Computed values

crystal & symmetry & functional & volume [Å³ per atom] \\
\hline
SrMn₂N₂ & P-3m1, trigonal & r2SCAN+rVV10 & 13.7 \\